crystal	space group	method	result
CaZn2N2	P63/mmc	r2SCAN	formation energy -0.5 eV/atom
tetragonal HfVCN	P4/nmm	r2SCAN	formation energy -1.2 eV/atom
tetragonal NaGdTiO₄	P4/nmm	r2SCAN	magnetic moment 0.0 μB/atom
hexagonal Lu₂Ru₃Cd	P6₃/mmc	r2SCAN	density 11.60 g/cm³; energy above competing phases 121 meV/atom; cohesive energy 5.02 eV/atom; states at Fermi level 0.62 per eV per atom